Q: What does r²SCAN molecular dynamics give for the recoil ejection of HfF from the surface of fluorinated monoclinic HfO<sub>2</sub>(-111) surface with 18.3 F atoms per nm² (outward-normal kick to the whole HfF group incl. shared ligands, 4 Hf-O, 3 Hf-F and 1 F-Hf bonds to the surface, Hf 2.72 Å below the highest atom, 1.31 nm² cell, 0 K, one trajectory, 22.25 eV recoil, departing fragment = kicked atoms plus ligands that stayed on them, minus any that broke away) (remark: may be off, as the trajectory didn't conserve energy well)?
A: The height gained by the departing fragment at t = 96.21 fs is 3.53 Å, the height gained by the departing fragment at t = 115.67 fs is 4.03 Å, the height gained by the departing fragment at t = 138.61 fs is 4.51 Å, the height gained by the departing fragment at t = 165.76 fs is 5.00 Å, the height gained by the departing fragment at t = 195.29 fs is 5.56 Å and the height gained by the departing fragment at t = 220.39 fs is 6.05 Å.

Q: What does r²SCAN molecular dynamics give for the recoil ejection of ZrF from the surface of fluorinated monoclinic ZrO<sub>2</sub>(-111) surface with 18.0 F atoms per nm² (15.45 eV recoil of ZrF as a whole along the outward surface normal, 3 Zr-O and 4 Zr-F bonds to the surface, Zr 1.80 Å below the highest atom, 1.33 nm² cell, 0 K, single trajectory, departing fragment = kicked atoms plus any ligands still attached, minus any atoms that broke away)?
A: The height gained by the departing fragment at t = 10.01 fs is 0.51 Å, the height gained by the departing fragment at t = 21.14 fs is 1.05 Å, the height gained by the departing fragment at t = 33.34 fs is 1.57 Å, the height gained by the departing fragment at t = 46.36 fs is 2.06 Å, the height gained by the departing fragment at t = 60.92 fs is 2.52 Å and the height gained by the departing fragment at t = 78.3 fs is 3.01 Å.

Q: What does r²SCAN molecular dynamics give for the recoil ejection of AlH from the surface of (111)-oriented aluminum with 10.9 × 10¹⁴ hydrogen atoms/cm² added to its bare surface (kick along the outward normal to the group AlH as a whole, which has 3 Al-Al and 3 Al-H bonds to the surface and whose Al lies 1.58 Å below the highest atom, 0.83 nm² cell at 0 K, one trajectory after a recoil of 4.123 eV, the departing fragment being the kicked atoms with any ligands that hung on them, less any that have broken away) (remark: the fragment may still share charge with the slab where its flight was stopped)?
A: The height gained by the departing fragment at t = 9.92 fs is 0.51 Å, the height gained by the departing fragment at t = 21.53 fs is 1.03 Å, the height gained by the departing fragment at t = 36.63 fs is 1.53 Å, the height gained by the departing fragment at t = 52.77 fs is 2.02 Å, the height gained by the departing fragment at t = 69.83 fs is 2.50 Å and the height gained by the departing fragment at t = 94.53 fs is 3.00 Å.

Q: What does r²SCAN molecular dynamics give for the recoil ejection of MoH from the surface of (110)-oriented molybdenum with 7.2 × 10¹⁴ hydrogen atoms/cm² added to its bare surface (single trajectory, E<sub>recoil</sub> = 8.089 eV, whole-group kick of MoH (shared ligands counted) outward along the normal, 10 Mo-Mo + 1 Mo-H + 2 H-Mo anchoring bonds, Mo depth 1.11 Å below the highest atom, 0.84 nm² cell at 0 K, departing fragment = kicked atoms + attached ligands − anything broken off)?
A: The height gained by the departing fragment at t = 13.99 fs is 0.54 Å, the height gained by the departing fragment at t = 27.19 fs is 1.01 Å, the height gained by the departing fragment at t = 42.59 fs is 1.51 Å, the height gained by the departing fragment at t = 60.13 fs is 2.01 Å, the height gained by the departing fragment at t = 82.13 fs is 2.52 Å and the height gained by the departing fragment at t = 110.73 fs is 3.03 Å.

Task: estimate the r²SCAN molecular dynamics result for the recoil ejection of TiO3 from the surface of TiN(100) partially O-substituted on the N sublattice at 8.4 per nm², initially bare (E<sub>kick</sub> = 23.21 eV away from the surface along its normal, on TiO<sub>3</sub> as a whole incl. bridging ligands, single run, 2 Ti-N and 12 O-Ti anchoring bonds, Ti 0.36 Å below the topmost atom, 0.71 nm² cell, 0 K, fragment tracked as kicked atoms with attached ligands, dissociated ones removed).
Answer: height gained by the departing fragment at t = 7.99 fs 0.54 Å, height gained by the departing fragment at t = 16.32 fs 1.06 Å, height gained by the departing fragment at t = 24.79 fs 1.54 Å, height gained by the departing fragment at t = 34.92 fs 2.04 Å, height gained by the departing fragment at t = 47.18 fs 2.54 Å and height gained by the departing fragment at t = 60.99 fs 3.01 Å

Task: estimate the r²SCAN molecular dynamics result for the recoil ejection of Si(CH3) from the surface of α-cristobalite SiO2(101) with 4.9 Si-CH3 per nm² (one trajectory at 0 K in a 1.63 nm² cell, Si(CH<sub>3</sub>) recoiling as a unit along the outward normal with 27.35 eV, with 3 Si-O bonds to the surface and Si 2.42 Å under the highest atom, departing fragment: kicked atoms with clinging ligands, less any broken away).
Answer: height gained by the departing fragment at t = 259.41 fs 3.50 Å and height gained by the departing fragment at t = 302.91 fs 4.01 Å